Within ωB97M-V//r2SCAN+rVV10 with a CCSD(T) cluster correction, the etch step (*O)3Si(OH) + HF(g) + HF(g) → (*O)2SiF(OH) + *OH + HF(g) (HF breaking the Si-O back bond, with a second HF as the proton's relay) on amorphous SiO2 with 4.1 OH per nm² (at a site where one Si atom starts bonded to O at 1.60, O at 1.63, O at 1.64, O at 1.64 Å, 1.45 nm² cell) (remark: not checked against measurements; a better way to the gas may need less; one patch of a glass that a learned potential made; one site of one small amorphous model; the surface is metastable, as it has a lower form) is found to have a desorption energy of the gaseous product of 0.22 eV.